Relaxed structures from a DFT study of the gas-phase protolysis SiCl2(OH)2 + H2O → SiCl(OH)3 + HCl

They can include metastable forms and fragments. Learned potentials proposed many of the starting structures.

The reactants' complex (2 Cl, 4 H, 3 O and 1 Si atoms, singlet), relaxed in ωB97X-D3(BJ):
10
pbc="F F F"
O -0.274 0.919 -0.759
H -0.178 1.706 -1.306
Si 0.495 0.913 0.693
O 0.366 -0.558 1.323
H 0.11 -1.266 0.695
Cl -0.333 2.28 1.945
Cl 2.43 1.48 0.407
O -0.534 -1.962 -0.862
H -0.701 -1.087 -1.248
H -1.381 -2.424 -0.888
